Calculated properties

We ran WC on a Pb-for-Hf substitution in TiHfCN [R3m] (1-in-7 replacement) and found that its density of states within about 0.4 eV of the Fermi level is 0.312 states/eV per atom.
When RuNiAl2 [P4/mmm] is calculated with PBEsol, the lattice constant a is 2.971 Å, the lattice constant c is 5.676 Å, the density is 7.083 g/cm³, the mean distance to the nearest neighbour is 2.534 Å and the shortest distance between two atoms is 2.532 Å.